[PET-OMAD-S (machine-learned potential)] TiPdZnAl (F-43m) (remark: without LO-TO splitting): top zone-centre optical mode = 266 cm^-1
[PBEsol] Sc3ZnAl2 (P4/mmm) (remark: without LO-TO splitting): top zone-centre optical mode = 288 cm^-1
[PET-OMat-S (machine-learned potential)] tetragonal BaZn2Sb2 (No. 129) (remark: without LO-TO splitting): top zone-centre optical mode = 158 cm^-1
[rVV10] rhombohedral SiBiTe3 (No. 148) (remark: without LO-TO splitting): top zone-centre optical mode = 463 cm^-1
[MACE-MPA-0 (machine-learned potential)] tetragonal MnNi2Al3 (No. 123) (remark: without LO-TO splitting): top zone-centre optical mode = 313 cm^-1
[MACE-MPA-0 (machine-learned potential)] hexagonal CaAuAs (No. 187) (remark: without LO-TO splitting): top zone-centre optical mode = 176 cm^-1
[SevenNet-0 (machine-learned potential)] trigonal Ni2AuSn2 (No. 156) (remark: without LO-TO splitting): top zone-centre optical mode = 200 cm^-1
[PET-MAD-S 1.6 (machine-learned potential)] trigonal AuCu2Sn3 (No. 164) (remark: without LO-TO splitting): top zone-centre optical mode = 225 cm^-1
[PBEsol] tetragonal CaMnNiP2 (No. 119) (remark: without LO-TO splitting): top zone-centre optical mode = 398 cm^-1
[PBEsol] rhombohedral CoPt2Cu (No. 160) (remark: without LO-TO splitting): top zone-centre optical mode = 275 cm^-1
[SevenNet-l3i5 (machine-learned potential)] La2Pd2Sn (P4/mbm) (remark: without LO-TO splitting): top zone-centre optical mode = 138 cm^-1
[PBEsol] LaIrIn4 (Pmma) (remark: without LO-TO splitting): top zone-centre optical mode = 234 cm^-1